{"formula": "knebelite (MnFeSiO4)", "case": "neutral oxygen vacancy (VO), O-rich limit", "xc": "r2SCAN+U", "ΔE_f [eV]": 5.65}
{"formula": "Fe4Rh3(10-14) slab", "sg": "R-3m, No. 166", "xc": "DFT-r2SCAN", "E_vac − E_F [eV]": 4.36}
{"formula": "Mn3GaC(100) slab", "sg": "Pm-3m, No. 221", "xc": "DFT-r2SCAN", "remark": "on the MnGa side of (100), N next to Ga and Mn, H to Mn", "r²SCAN co-adsorption energy of adjacent NH3 fragments [eV]": -0.22}
{"formula": "ZrTaOs(013) slab", "sg": "Imma, No. 74", "xc": "DFT-r2SCAN", "E_vac − E_F [eV]": 4.02}
{"formula": "Tb5Zn4In(110) slab", "sg": "P4/mmm, No. 123", "xc": "DFT-r2SCAN", "E_vac − E_F [eV]": 3.62}
{"formula": "ScCoSi", "sg": "Pnma, No. 62", "xc": "DFT-r2SCAN", "ρ_calc [g/cm^3]": 5.04, "energy relative to the most stable decomposition products [meV/atom]": -58, "cohesive energy (E_coh) [eV per atom]": 5.25, "total DOS at the Fermi energy [per eV per atom]": 0.32}
{"formula": "NiSi3P4(110) slab", "sg": "I-42m, No. 121", "case": "nonmagnetic calculation", "xc": "DFT-r2SCAN", "remark": "may be polar", "surface formation energy [J/m²]": 0.96}
{"formula": "YWN3(22-1) slab", "sg": "C2/c, No. 15", "xc": "DFT-r2SCAN", "remark": "perhaps lowered by a distortion", "surface formation energy [J/m²]": 1.31}
{"formula": "Sr2YTaO6 (strontium yttrium tantalate)", "sg": "P2_1/c, No. 14", "xc": "an optimally tuned hybrid (PBE-based, with a spin-orbit correction)", "calculated lowest direct band gap minus fundamental band gap from the optimally tuned hybrid [eV]": 0.04}
{"formula": "La5GaSn2(101) slab", "sg": "I4/mcm, No. 140", "xc": "RPBE", "adsorption energy of atomic hydrogen at the GGA-RPBE level [eV]": -0.83, "OH adsorption energy using the revised PBE functional of Hammer, Hansen and Nørskov [eV]": -2.15, "E_ads(H) − E_ads(OH) (RPBE) [eV]": 1.32}
{"formula": "ReAl2", "sg": "Fddd, No. 70", "xc": "DFT-r2SCAN", "E_f [eV per atom]": -0.31}
{"formula": "Cu2SnSe2S", "sg": "Cmc2_1, No. 36", "xc": "r2SCAN+rVV10", "ρ_calc [g/cm^3]": 5.53, "energy relative to the most stable decomposition products [meV/atom]": 43, "cohesive energy (E_coh) [eV per atom]": 3.71, "total DOS at the Fermi energy [per eV per atom]": 0.01}